Calculated properties

Within HSE06 on r2SCAN geometries, an O atom (neighbours Ga at 1.85 Å (which has 4 O), Ga at 1.88 Å (4 O), Ga at 1.97 Å (4 O); 2.48 Å from the defect) at an O vacancy (charge +2; the missing O was bonded to 4 Ga; nearest metals Ga at 2.1 Å, Ga at 2.3 Å, Ga at 2.4 Å, Ga at 2.7 Å and Ga at 3.1 Å) in In-Ga-O in the amorphous phase (In:Ga at. ratio 1:5) (remark: such values missed their lab check; a learned potential made the glass; includes a lasting rearrangement of the glass) is found to have a quadrupole coupling C_Q of ¹⁷O of 7.00 MHz and a field-gradient asymmetry η of 0.21.